DFT results

B1 BaTe, (110)-oriented surface, 22.6 Å film by PBE → electron affinity χ 2.67 eV; vs observed: BaTe (cubic, Fm-3m): electron affinity = 1.43 eV (298 K)
trigonal InGa<sub>3</sub>Te<sub>2</sub>Se<sub>2</sub> (space group No. 156), As-for-Se substitution (site 1 of 2), 12.5% As by PBE+D3 (remark: doubtful: the moment doesn't fit the electron count, so bands are partly filled on this k-mesh) → net μ<sub>spin</sub> per cell 0.515 Bohr magnetons, maximum local spin moment 0.075 Bohr magnetons
cubic TaC, (110)-oriented surface, 14.3 Å film by LDA → near-Fermi-level density of states (DOS, window half-width ≈ 0.2 eV) 0.387 states/eV per atom
Li5CuO2S (space group P4/mmm), Cl substituting for S, 1 in 4 by r2SCAN+rVV10 (remark: doubtful: the moment doesn't fit the electron count, so bands are partly filled on this k-mesh) → net μ<sub>spin</sub> per cell 0.852 Bohr magnetons, maximum local spin moment 0.019 Bohr magnetons
zinc-blende SiGe, (110)-oriented surface, 9.8 Å film, hydrogen-capped by r2SCAN → electron affinity χ 3.35 eV
Sc3InAlN5 (space group I4mm), (110) surface, 6.6 Å film by RPBE → ionization potential 3.42 eV
CdHgTe2 (space group P-4m2) by PET-MAD-S 1.6 (machine-learned potential) → arithmetic mean of the Voigt and Reuss shear moduli 9.09 GPa, Young's modulus E in the Hill approximation 25.27 GPa, energy of mixing ΔE<sub>mix</sub> (reference states: CdTe and HgTe, both in space group F-43m) 0.851 meV atom⁻¹, Poisson's ratio (Voigt–Reuss–Hill average) 0.389, polycrystalline longitudinal elastic wave velocity v<sub>l</sub> 2.744 km s⁻¹, transverse elastic wave velocity in the polycrystal 1.168 km s⁻¹
bcc Au, neutral H at an interstitial site, 32-atom cell by PBE → near-Fermi-level density of states (DOS, window half-width ≈ 0.4 eV) 0.282 states/eV per atom